Calculated properties

With r²SCAN+rVV10//rev-vdW-DF2, we obtain for the reaction SiCl2OC(CH3)(CHC(CH3)(O))* → SiClOC(CH3)(CHC(CH3)(O))* + Cl* on Ni/Si-terminated NiSi(010) (axes b < a < c) (remark: not checked against measurements) an energy of reaction with all species adsorbed separately of -0.96 eV.
Calculations on CNH2(a) → NH2(a) + C(a), Al3Ta(110), Al termination with harmonic transition-state theory on RPBE//rev-vdW-DF2 (remark: a lower minimum than the products' lies just after the saddle) yield a 300 °C reverse rate constant per site at unit coverages, log10(k/s⁻¹) of 0.4.
With LDA, we obtain for w-AlN with Zn at 12.5% of the metal sites and charge-balancing vacancies at 4.17% of the N sites (stress-free, one quasi-random Al42Zn6N46 cell) (remark: not checked against measurements) an a lattice parameter of 3.113 angstrom and a c of 4.986 angstrom.
With ωB97M-V/C-PCM//B3LYP-D4, we obtain for the aqueous cleavage of the Si-O bond of SiF3-OSi(OH)3 (a cluster model of SiO2) by H2F3⁻ (3 further explicit waters, etchant at 1 mol/L, associative path) (remark: this method missed its lab check) a ΔG_RC relative to isolated reactants (T = 25 °C) of 9.5 kJ/mol, a ΔG_TS1 relative to the sum of the isolated reactants (Si–F bond making, T = 25 °C) of 19.9 kJ/mol, a relative Gibbs energy of intermediate 1 (adduct, 25 °C, separated reactants = 0) of -12.0 kJ/mol, a free energy of the second transition state (Si–F bond formation and hydrogen transfer) with respect to the isolated reactants at 25 °C of 11.5 kJ/mol, a relative free energy at 25 °C of the adduct formed as the second intermediate, with the sum of the isolated reactants set to zero of -13.3 kJ/mol and a relative Gibbs energy of intermediate 3 (adduct, 25 °C, separated reactants = 0) of -22.3 kJ/mol.